Compound  Symmetry  System  Theory  Remark  Result
amorphous In-Ga-Zn oxide (In:Ga:Zn = 1:1:4)  -  O atom (bonded to 3 In and 1 Zn; 2.98 Å from the defect) at an O vacancy holding one H (charge +1; as H on metal; the missing O was bonded to 4 Zn; nearest metals Zn at 2.0 Å, Zn at 2.0 Å, Zn at 2.0 Å, Zn at 3.0 Å and Zn at 3.4 Å)  r2SCAN  such values missed their lab check; a learned potential made the glass  ¹⁷O quadrupolar coupling constant C_Q 2.69 MHz; asymmetry η_Q of the quadrupole coupling tensor 0.54
low-density amorphous InGaZnO4 (5.24 g/cm³)  -  O atom (neighbours Ga at 1.87 Å (which has 4 O), Ga at 1.89 Å (4 O), Zn at 1.96 Å (4 O)), undefected host, quenched structure no. 2, broadening width 1 eV, energies corrected to reproduce the experimental peak in ZnO  LAK with a full core hole on r2SCAN geometries  such values missed their lab check; a learned potential made the glass  O K-edge onset energy (σ = 0.25 Mb) 532.39 eV; normalized first moment of the O K-edge XAS spectrum over 528–548 eV 539.02 eV; E_peak (O K-edge XAS, peak 1 of 3) 534.0 eV; O K-edge XAS peak position (peak 2 of 3) 539.6 eV; O K-edge XANES peak position (peak 3 of 3) 542.1 eV
Mg substituting for Ni at the Σ5 (310)[001] symmetric tilt grain boundary in NiAl with the CsCl structure  -  one solute per 0.78 nm² of boundary area  RPBE  not checked against measurements  change in Griffith work of interfacial separation per solute atom (Rice-Wang, negative if embrittling), solute at the energetically preferred site on either fracture surface -1.39 eV
In-Ga-O in the amorphous phase (In:Ga at. ratio 3:1)  -  O atom (bonded to 2 In and 1 Ga; 3.01 Å from the defect) at an O vacancy (charge 0; the missing O was bonded to 1 In and 2 Ga; nearest metals Ga at 1.5 Å, In at 1.9 Å, Ga at 2.4 Å, Ga at 2.7 Å and Ga at 3.5 Å)  r2SCAN  not checked against measurements; a learned potential made the glass; with the core hole its sign may differ  O 1s XPS binding energy shift (initial-state approximation) referenced to the mean of all O sites in the defect-free film -0.78 eV; O 1s binding energy shift without final-state effects, relative to the same atom in the absence of the defect -0.18 eV
N on O's site in amorphous In-Ga-Zn oxide (In:Ga:Zn = 5:1:3)  -  charge -1, as a nitride ion, with N bonded to Ga at 1.89 Å, Zn at 1.97 Å, Zn at 1.99 Å, In at 2.19 Å  r2SCAN  a learned potential made the glass  highest harmonic wavenumber of the defect with the host atoms frozen 653 cm^-1; Bader charge on that N atom -1.53 e
the reaction CH3OH* → CH3* + OH* on Al-terminated Al3Ta(110)  -  -  optB88-vdW//rev-vdW-DF2  the same calculation in rev-vdW-DF2 missed its lab check; a structure isn't fully relaxed; the program warned about an electronic state  E_a from the adsorbed reactant 0.84 eV; saddle-point energy with respect to the gaseous reactant 0.08 eV
interstitial H at the Σ5 (210)[001] symmetric tilt grain boundary in L12 Al3Sc  -  2.68 solute atoms per nm²  LAK + Landauer transport  the same calculation in r2SCAN missed its lab check on pure metals' clean boundaries; may not be converged  impurity-induced excess boundary resistance (resistance × area) 0.24 fΩ m²; resistance-area product 1.80 fΩ m²; mean electron reflectance 50.9 %; Landauer–Büttiker conductance per unit area 0.2822 ×10¹⁵ S/m²
WF6 over hydroxylated h-La2O3(0001) (hexagonal, 10.0 OH per nm²)  -  molecularly adsorbed at 0.83 per nm²  r2SCAN+rVV10  partly dissociated, with a bond stretched by over 18%; one of several forms of this termination; the surface is metastable, as it has a lower form; a bond of the surface opens  surface deformation energy 5.58 eV; energy cost of distorting the adsorbate from its free geometry to its adsorbed geometry 5.27 eV; adsorbate-slab interaction energy, excluding deformation energies -14.56 eV; nonlocal dispersion contribution to the adsorption energy -0.46 eV
elementary step *CH3NCH → *CH2NCH + *H on the Ni/Si-terminated (010) facet of NiSi in the cell setting with b < a < c  -  -  optB88-vdW//rev-vdW-DF2  not checked against measurements  reaction energy for separately adsorbed reactants and products 0.12 eV
cubic Sc2O3  Ia-3  F on O's site next to a vacancy of O, in its lowest form at each charge  DD-r2SCAN  the supercell may bias an open shell's anisotropy; not checked against measurements  lowest principal value of the force dipole tensor at defect charge q = 0 (positive when it dilates the crystal) 0.5 eV; P_2 (q = 0), elastic dipole tensor eigenvalue with P_1 ≤ P_2 ≤ P_3 (positive for expansion) 2.9 eV; highest principal component of the elastic dipole tensor, P_max (charge state 0, positive for expansion of the host) 5.4 eV
formation of [WO2(C2H4NO2)(C2H5NO2)(OH)] and H2O from [WO2(C2H4NO2)(OH)(H2O)] and C2H5NO2 in aqueous solution  -  ligand, in any protonation state: glycinate  PBE0-D3(BJ)/SMD//B3LYP-D4 with 12 explicit outer waters  not checked against measurements, and ωB97M-V/SMD's mean absolute error on binding constants is 1.8 log units  base-10 logarithm of the equilibrium constant at 25 °C -1.8
diamond-cubic Ge  -  phosphorus–phosphorus complex (P_Ge–P_Ge), lowest-energy structure taken separately for each charge  DD-r2SCAN  the pair may not be bound  lowest principal value of the defect elastic dipole, q = +1, Fermi energy at the valence-band maximum (expansion positive) -5.0 eV; elastic dipole tensor, middle principal component, q = +1, E_F at VBM, positive if the defect expands the lattice -5.0 eV; highest principal component of the elastic dipole tensor, P_max (charge state +1, Fermi level at the valence band maximum, positive for expansion of the host) 5.8 eV
gas-phase reaction SbH2(OEt) → SbH3 + MeCHO  -  -  CCSD(T)//PBE0-D3(BJ)  not checked against measurements  reaction enthalpy at 298 K 64.2 kJ/mol
reaction AsH(NH2)(g) → As(NH2)(g) + H(g)  -  -  B2GP-PLYP-D3(BJ)//ωB97X-D3(BJ)  not checked against measurements; a ground state's spin is unsure  bond dissociation energy at 0 K 2.81 eV
TiCl4 adsorbed on fluorinated wurtzite ZnO(10-10), with 11.9 F per nm²  -  coverage 0.75 per nm², intact  r2SCAN+rVV10  not checked against measurements; partly dissociated, with a bond stretched by over 18%; the surface is metastable, as it has a lower form; at best metastable, as a reacted form is lower in r2SCAN+rVV10; a bond of the surface opens  binding energy to the surface (negative if bound) -1.93 eV
NO adlayer on the Si-terminated HfSi(210) surface (b < c < a)  -  1.07 nm² surface supercell  r2SCAN+rVV10//rev-vdW-DF2  not checked against measurements; the surface itself rearranges; may be too high, as it was run without spin  E_ads per adsorbate at 11.2 nm⁻² (average, negative = bound) -2.14 eV
GeH2⁺ (weakly bound adduct) + H⁻ channel in electron-impact dipolar dissociation of gas-phase GeH3  -  -  r2SCAN-D4//ωB97X-D3(BJ)  not checked against measurements  thermochemical threshold at 0 K 10.83 eV
freestanding (111)-oriented nonpolar Pbcn Hf0.5Zr0.5O2 thin film with a thickness of 5 cation layers  -  bare slab with cations ordered in alternating Hf and Zr planes, Miller indices for a 4.9 × 5.7 × 5.2 Å cell  PBEsol on r2SCAN+rVV10 geometries  not checked against measurements  E(parent bulk) − E(monoclinic P21/c bulk) 146.2 meV per cation
beta-Ga2O3  -  nitrogen–hydrogen complex (N_O–H_i), charge 0, on the O site with 3 Ga at 1.84 to 1.94 Å, atom: Ga with 3 O at 1.83 to 1.89 Å and 1 N at 1.88 Å, 1.9 Å from the defect  PBEsol ΔSCF on r2SCAN geometries  such values missed their lab check, which had only other elements  Ga 2p BE shift referenced to the same crystallographic site in the pristine host -0.18 eV; Ga 2p core-level binding energy shift relative to the average over Ga sites in the perfect crystal -0.11 eV
baddeleyite-type TiO2 with 3 Zr for Ti in 8 formula units  -  single quasirandom configuration, fully relaxed at zero pressure  PBEsol  not checked against measurements; these methods wrongly put other TiO2 phases below rutile; the baddeleyite-type cell's phonons weren't tested  total-energy difference (this phase minus rutile) -53.0 meV per formula unit
dissociative attachment process e + TaO2Cl → Cl⁻ + TaO2 in the gas phase  -  -  r2SCAN-D4//ωB97X-D3(BJ)  not checked against measurements  thermochemical threshold at 0 K 1.01 eV
CHCHCHCHCCHC* + O* → CHCCHCHCCHC* + OH* step on the (10-11) surface of Ru  -  -  rev-vdW-DF2  this method missed its lab check  energy barrier measured from the isolated adsorbed reactants 1.39 eV
Si-terminated bare CoSi2(111) surface (outermost trilayer Si-Co-Si)  -  C atom (in C2H6N; bonded to 3 H and N; one of 2 alike) of reacted Ta(NMe2)5 (split into C8H24N4Ta (on Co and Si) and C2H6N (on Si)), surface coverage 0.91 nm⁻²  RPBE ΔSCF on r2SCAN+rVV10 geometries  its lab check passed, but had no case like this; other products may be lower  binding energy E_b of the carbon 1s level with respect to the Fermi energy after calibration to one experimental line 285.24 eV
Mo(CH3C(CH2)(CH3)N) adspecies on the Si-terminated (110) surface of Mo3Si  -  -  rev-vdW-DF2  -  shortest bond from adsorbate Mo to surface Mo 2.49 Å; shortest adsorbate-to-substrate Mo–Si bond distance 2.51 Å; shortest adsorbate-to-substrate C–Si bond distance 1.99 Å; shortest adsorbate-to-substrate C–Mo bond distance 2.57 Å; shortest adsorbate-to-substrate H–Mo bond distance 2.06 Å; shortest adsorbate-to-substrate N–Si bond distance 1.82 Å
an O vacancy with added 2 H near the interface of amorphous SiO2 on amorphous InGaZnO4 (model 2)  -  6.6 Å into the amorphous InGaZnO4 from interface 1  r2SCAN  one site in one model; a nearby site is lower; a lower state of another sort isn't counted; a lower structure may be missing; the passivant doesn't stay bonded at the defect; includes a wider rearrangement of the stack; an unsure charge correction; not checked against measurements  energy of reaction for passivation, atoms referenced to H2 molecules, Fermi energy at midgap of a-InGaZnO4 (negative = exothermic) -5.65 eV
α-Al2O3(0001) (initially bare) at a coverage of 2.9 HF/nm²  -  surface unit cell of 1.37 nm²  HSE06//r2SCAN+rVV10  -  VBM position of the slab on the absolute vacuum scale -9.34 eV; CBM of the slab vs. vacuum -3.40 eV
bare GaAs (001) slab with a c(4×4)β surface reconstruction  -  reaction SiH4(g) → SiH3* + H* (dissociative adsorption) at the two atoms of one dimer (bare As and bare As), central dimer of the block, 1.28 nm² surface cell  rev-vdW-DF2//r2SCAN+rVV10  r2SCAN+rVV10 missed its lab check on barriers; other bonds change too  activation energy for the back reaction 0.67 eV
tetragonal (P42/nmc) HfO2 with Y on 12.5% of the cation sites and Ta on 12.5% of the cation sites  -  stress-free, one quasi-random Hf24Y4Ta4O64 cell  r2SCAN+rVV10  -  effective coordination number (ECN) of O 3.2; average bond length of O 2.129 Å
wurtzite GaN  -  boron–vacancy complex (B_Ga–V_Ga), charge -2, spin 1/2, about C1 symmetry, nucleus: B with 4 N at 1.60 to 1.66 Å, part of the defect, 1.6 Å from the atom with the most spin  HSE06  in a test radical the isotropic part was over 25% off the all-electron value  ¹¹B Fermi contact term A_iso -22.9 MHz; dipolar hyperfine coupling T of ¹¹B (A∥ = a_iso + 2T) 2.89 MHz
gaseous AlBrI2⁺  -  doublet, cation of: bromodiiodoaluminium  ωB97X-D3(BJ)  -  Al-Br internuclear distance 2.164 Å; Al–I interatomic distance (central atom to ligand) 2.461 Å; angle Br-Al-I 138 °; I–Al–I interatomic angle 83 °
gaseous AlMe(AsH3)  -  name: (arsine)(methyl)aluminium  binary-encounter-Bethe (BEB) theory on Hartree-Fock orbitals with an ωB97M-V threshold  not checked against measurements  electron-impact total ionization cross section (TICS) at 50 eV 12.5 Å²; electron-impact total ionization cross section (TICS) at 70 eV 12.3 Å²; electron-impact total ionization cross section (TICS) at 100 eV 11.3 Å²; electron-impact total ionization cross section (TICS) at 200 eV 8.20 Å²; electron-impact total ionization cross section (TICS) at 500 eV 4.51 Å²; electron-impact total ionization cross section (TICS) at 1000 eV 2.66 Å²
Sc/Ta-substituted CaTiO3 in the perovskite structure (1 Ti-site Sc and 1 Ti-site Ta per 8 f.u.)  -  zero-stress geometry in P1, lowest-energy atomic arrangement found, axes chosen so that a_pc ≤ b_pc ≤ c_pc  LDA  the same calculation in PBEsol on the r2SCAN+rVV10 structure missed its lab check  electronic dielectric constant along a 5.82; ion-clamped dielectric constant along b 5.85; electronic (ion-clamped) permittivity along c 5.85